Calculations on Hf6Cd4Tl2N3 [C2/m] with LDA yield a net magnetic moment μ of 0.00 μB/atom.
Calculations on MAX-phase Ti₂GeC with r²SCAN yield a net magnetic moment μ of 0.00 μB/atom.
Calculations on tetragonal BaPb₉W₁₀O₄₀ [I4̄] with r²SCAN yield a net magnetic moment μ of 0.00 μB/atom.
Calculations on monoclinic PbBi₄Si₅O₁₈ [Pm] with r²SCAN yield a net magnetic moment μ of 0.00 μB/atom.
With r2SCAN+rVV10, we obtain for triclinic Ag₂NiSiSe₄ [P1] a net magnetic moment μ of 0.00 μB/atom.
Calculations on tetragonal CaB₂C₂ [P4/mbm] with r²SCAN yield a net magnetic moment μ of 0.00 μB/atom.
With r2SCAN+rVV10, we obtain for orthorhombic Mg₄CdTeSe₄ [Imm2] a net magnetic moment μ of 0.00 μB/atom.
With r²SCAN, we obtain for TlIn2Ga2O6(AsO4) [R-3] a net magnetic moment μ of 0.00 μB/atom.